Calculated properties

We ran r2SCAN+rVV10 on hafnium niobium lanthanum oxide glass (Nb/(Hf+Nb+La) = 0.39, La/(Hf+Nb+La) = 0.06) (remark: a learned potential made the glass) and found that its density is 7.299 g/cm³, its Young's modulus is 121 GPa, its mean coordination of the cations is 6.25, its mean bond length is 2.091 Å and its formation energy is -3.37 eV/atom.
When amorphous Nb40Ta30Ti23Si7 oxide is calculated with r²SCAN (remark: a learned potential made the glass), the static dielectric constant is 21.3.
We ran r²SCAN on amorphous Co54B21Fe17Ta8 (remark: a learned potential made the glass) and found that its density is 9.266 g/cm³, its mean coordination is 12.2, its mean bond length is 2.454 Å and its formation energy is -0.0224 eV/atom.
We ran r2SCAN with HSE06's shift on amorphous Ge44Sb14Te31Se11 (remark: a learned potential made the glass) and found that its refractive index at 1550 nm is 4.860.
When amorphous Ge40Si21Se39 is calculated with r2SCAN with HSE06's shift (remark: a learned potential made the glass), the refractive index at 1550 nm is 3.386.
We ran r2SCAN with HSE06's shift on aluminum silicon titanium oxide glass (Si/(Al+Si+Ti) = 0.34, Ti/(Al+Si+Ti) = 0.08) (remark: a learned potential made the glass) and found that its computed Tauc gap is 4.44 eV and its refractive index at 633 nm is 1.672.
When silicon lanthanum titanium boron oxide glass (La/(Si+La+Ti+B) = 0.16, Ti/(Si+La+Ti+B) = 0.15, B/(Si+La+Ti+B) = 0.11) is calculated with r2SCAN+rVV10 (remark: a learned potential made the glass), the density is 3.189 g/cm³, the Young's modulus is 64.8 GPa, the mean coordination of the cations is 4.54, the mean bond length is 1.883 Å and the formation energy is -3.10 eV/atom.
We ran r²SCAN on Co–Nb glass (82 at.% Co and 18 at.% Nb) (remark: a learned potential made the glass) and found that its density is 8.898 g/cm³, its mean coordination is 12.6, its mean bond length is 2.592 Å and its formation energy is 0.0804 eV/atom.
We ran r2SCAN with HSE06's shift on Ge–Te–Se glass (36 at.% Ge, 42 at.% Te and 22 at.% Se) (remark: a learned potential made the glass) and found that its refractive index at 1550 nm is 3.601.
We ran r²SCAN on LaAlON glass (33.9 at.% La, 11.3 at.% Al, 29.1 at.% O and 25.8 at.% N) (remark: a learned potential made the glass) and found that its static dielectric constant is 26.3.
When aluminum hafnium titanium oxide glass (Hf/(Al+Hf+Ti) = 0.21, Ti/(Al+Hf+Ti) = 0.13) is calculated with r2SCAN+rVV10 (remark: a learned potential made the glass), the density is 4.967 g/cm³, the Young's modulus is 158 GPa, the mean coordination of the cations is 5.17, the mean bond length is 1.909 Å and the formation energy is -3.36 eV/atom.
When amorphous Bi67Si33 oxide is calculated with r2SCAN with HSE06's shift (remark: a learned potential made the glass), the computed Tauc gap is 3.74 eV and the refractive index at 633 nm is 2.139.
We ran r²SCAN on In/Sn-doped ZnO glass (13 cation % In and 8 cation % Sn) (remark: a learned potential made the glass) and found that its static dielectric constant is 13.9.
We ran r2SCAN with HSE06's shift on HfZrON glass (24 at.% Hf, 11.8 at.% Zr, 49.4 at.% O and 14.8 at.% N) (remark: a learned potential made the glass) and found that its computed Tauc gap is 3.68 eV and its refractive index at 633 nm is 2.330.
When AlSiON glass (34.6 at.% Al, 8.7 at.% Si, 31.8 at.% O and 25 at.% N) is calculated with r2SCAN+rVV10 (remark: a learned potential made the glass), the density is 3.115 g/cm³, the Young's modulus is 194 GPa, the mean coordination of the cations is 4.31, the mean bond length is 1.828 Å and the formation energy is -2.28 eV/atom.
We ran r2SCAN with HSE06's shift on Ge–Sb–Te glass (40 at.% Ge, 23 at.% Sb and 37 at.% Te) (remark: a learned potential made the glass; this method failed a lab check: Tauc gap, between like materials) and found that its computed Tauc gap is 0.336 eV.
When aluminum titanium yttrium oxide glass (Ti/(Al+Ti+Y) = 0.3, Y/(Al+Ti+Y) = 0.15) is calculated with r2SCAN+rVV10 (remark: a learned potential made the glass), the density is 3.788 g/cm³, the Young's modulus is 136 GPa, the mean coordination of the cations is 5.22, the mean bond length is 1.951 Å and the formation energy is -3.36 eV/atom.
When amorphous Si81Sr19 oxide is calculated with r²SCAN (remark: a learned potential made the glass), the static dielectric constant is 6.03.
We ran r2SCAN with HSE06's shift on amorphous Ta81Ba19 oxide (remark: a learned potential made the glass) and found that its computed Tauc gap is 4.81 eV and its refractive index at 633 nm is 2.022.
We ran r2SCAN with HSE06's shift on tantalum lanthanum oxide glass (La/(Ta+La) = 0.44) (remark: a learned potential made the glass) and found that its computed Tauc gap is 5.05 eV and its refractive index at 633 nm is 2.056.
When hafnium silicon magnesium aluminum oxide glass (Si/(Hf+Si+Mg+Al) = 0.19, Mg/(Hf+Si+Mg+Al) = 0.13, Al/(Hf+Si+Mg+Al) = 0.06) is calculated with r2SCAN with HSE06's shift (remark: a learned potential made the glass), the computed Tauc gap is 5.69 eV and the refractive index at 633 nm is 1.923.
When Si$_{0.703}$N$_{0.297}$:H glass (26 at.% H, mass density 2.516 g cm⁻³) is calculated with r2SCAN+rVV10 (remark: a learned potential made the glass), the Young's modulus is 134 GPa, the mean coordination is 3.73, the mean bond length is 2.017 Å, the formation energy is -0.258 eV/atom and the pressure is 6.1 GPa.
We ran r2SCAN with HSE06's shift on amorphous Ge25Sb20Se55 (remark: a learned potential made the glass) and found that its refractive index at 1550 nm is 3.398.
We ran r2SCAN with HSE06's shift on Ge–As–Se glass (21 at.% Ge, 42 at.% As and 37 at.% Se) (remark: a learned potential made the glass) and found that its refractive index at 1550 nm is 3.238.
We ran r²SCAN on AlBaSiLaON glass (16.9 at.% Al, 10.7 at.% Ba, 9.3 at.% Si, 7.6 at.% La, 34.4 at.% O and 21.1 at.% N) (remark: a learned potential made the glass) and found that its static dielectric constant is 14.0.
We ran r2SCAN with HSE06's shift on amorphous Ge50As19Se31 (remark: a learned potential made the glass; this method failed a lab check: Tauc gap, between like materials) and found that its computed Tauc gap is 0.578 eV.
When Mo–Ti–Ta glass (72 at.% Mo, 16 at.% Ti and 12 at.% Ta) is calculated with r²SCAN (remark: a learned potential made the glass), the density is 9.899 g/cm³, the mean coordination is 12.9, the mean bond length is 2.909 Å and the formation energy is 0.216 eV/atom.
When Ge–Si–Te glass (30 at.% Ge, 38 at.% Si and 32 at.% Te) is calculated with r2SCAN with HSE06's shift (remark: a learned potential made the glass), the refractive index at 1550 nm is 4.093.
When aluminum tellurium oxide glass (Al/(Al+Te) = 0.21) is calculated with r2SCAN+rVV10 (remark: a learned potential made the glass), the density is 5.124 g/cm³, the Young's modulus is 49.3 GPa, the mean coordination of the cations is 4.06, the mean bond length is 1.912 Å and the formation energy is -1.48 eV/atom.
We ran r2SCAN with HSE06's shift on amorphous In56Sn19Zn19Ga6 oxide (remark: a learned potential made the glass) and found that its refractive index at 633 nm is 2.103.
We ran r2SCAN+rVV10 on indium tin silicon oxide glass (Sn/(In+Sn+Si) = 0.35, Si/(In+Sn+Si) = 0.3) (remark: a learned potential made the glass) and found that its density is 5.494 g/cm³, its Young's modulus is 103 GPa, its mean coordination of the cations is 5.27, its mean bond length is 2.003 Å and its formation energy is -2.12 eV/atom.
We ran r²SCAN on zirconium titanium tantalum oxide glass (Ti/(Zr+Ti+Ta) = 0.25, Ta/(Zr+Ti+Ta) = 0.08) (remark: a learned potential made the glass) and found that its static dielectric constant is 24.5.